{"formula": "GeS4Sn", "sg": "I-4, tetragonal", "xc": "r2SCAN+rVV10", "hydrogenic acceptor binding energy [meV]": 162.6, "aB* of a hydrogen-like acceptor [angstrom]": 5.2, "ionisation energy of a hydrogen-like donor [meV]": 78.3, "effective Bohr radius of a hydrogenic donor [angstrom]": 10.8, "static permittivity εs in the screened Coulomb potential of a point charge": 8.7}
{"formula": "As3In5S3", "sg": "Pmm2, orthorhombic", "xc": "r2SCAN+rVV10", "hydrogenic acceptor binding energy [meV]": 56.2, "aB* of a hydrogen-like acceptor [angstrom]": 9.6, "ionisation energy of a hydrogen-like donor [meV]": 9.5, "effective Bohr radius of a hydrogenic donor [angstrom]": 60.7, "static permittivity εs in the screened Coulomb potential of a point charge": 12.5}
{"formula": "BiScSe3", "sg": "P21/m, monoclinic", "xc": "r2SCAN+rVV10", "hydrogenic acceptor binding energy [meV]": 13.4, "aB* of a hydrogen-like acceptor [angstrom]": 18.5, "ionisation energy of a hydrogen-like donor [meV]": 15.8, "effective Bohr radius of a hydrogenic donor [angstrom]": 16.1, "static permittivity εs in the screened Coulomb potential of a point charge": 28.5}
{"formula": "AsPSr2Zn", "sg": "Pmmn, orthorhombic", "xc": "r2SCAN+rVV10", "hydrogenic acceptor binding energy [meV]": 23.9, "aB* of a hydrogen-like acceptor [angstrom]": 15.8, "ionisation energy of a hydrogen-like donor [meV]": 18.9, "effective Bohr radius of a hydrogenic donor [angstrom]": 20.3, "static permittivity εs in the screened Coulomb potential of a point charge": 17.8}
{"formula": "CaGe7P10", "sg": "P1, triclinic", "xc": "r2SCAN", "hydrogenic acceptor binding energy [meV]": 58.1, "aB* of a hydrogen-like acceptor [angstrom]": 7.0, "ionisation energy of a hydrogen-like donor [meV]": 33.1, "effective Bohr radius of a hydrogenic donor [angstrom]": 12.4, "static permittivity εs in the screened Coulomb potential of a point charge": 17.0}
{"formula": "BBiO3", "sg": "P21/c, monoclinic", "xc": "r2SCAN", "hydrogenic acceptor binding energy [meV]": 108.1, "aB* of a hydrogen-like acceptor [angstrom]": 4.4, "static permittivity εs in the screened Coulomb potential of a point charge": 16.7}
{"formula": "InLiS2", "sg": "P3m1, trigonal", "xc": "r2SCAN", "hydrogenic acceptor binding energy [meV]": 124.6, "aB* of a hydrogen-like acceptor [angstrom]": 4.4, "ionisation energy of a hydrogen-like donor [meV]": 78.2, "effective Bohr radius of a hydrogenic donor [angstrom]": 7.1, "static permittivity εs in the screened Coulomb potential of a point charge": 13.5}
{"formula": "O4SnTi", "sg": "P-421m, tetragonal", "xc": "r2SCAN+rVV10", "hydrogenic acceptor binding energy [meV]": 13.1, "aB* of a hydrogen-like acceptor [angstrom]": 10.1, "ionisation energy of a hydrogen-like donor [meV]": 10.9, "effective Bohr radius of a hydrogenic donor [angstrom]": 12.0, "static permittivity εs in the screened Coulomb potential of a point charge": 55.4}
{"formula": "TiGeO4", "sg": "Cmmm", "xc": "r2SCAN+rVV10", "hydrogenic acceptor binding energy [meV]": 20.5, "aB* of a hydrogen-like acceptor [angstrom]": 8.2, "ionisation energy of a hydrogen-like donor [meV]": 7.3, "effective Bohr radius of a hydrogenic donor [angstrom]": 24.0, "static permittivity εs in the screened Coulomb potential of a point charge": 42.3}
{"formula": "SbSiTe3", "sg": "R-3, rhombohedral", "xc": "r2SCAN+rVV10", "hydrogenic acceptor binding energy [meV]": 15.6, "aB* of a hydrogen-like acceptor [angstrom]": 14.5, "ionisation energy of a hydrogen-like donor [meV]": 2.8, "effective Bohr radius of a hydrogenic donor [angstrom]": 90.4, "static permittivity εs in the screened Coulomb potential of a point charge": 29.4}
{"formula": "AlAsSe3", "sg": "Cmc21, orthorhombic", "xc": "r2SCAN+rVV10", "hydrogenic acceptor binding energy [meV]": 20.1, "aB* of a hydrogen-like acceptor [angstrom]": 15.5, "static permittivity εs in the screened Coulomb potential of a point charge": 23.9}
{"formula": "Ag2GeS3", "sg": "Cmc21, orthorhombic", "xc": "r2SCAN", "hydrogenic acceptor binding energy [meV]": 142.6, "aB* of a hydrogen-like acceptor [angstrom]": 5.0, "ionisation energy of a hydrogen-like donor [meV]": 24.9, "effective Bohr radius of a hydrogenic donor [angstrom]": 28.1, "static permittivity εs in the screened Coulomb potential of a point charge": 10.3}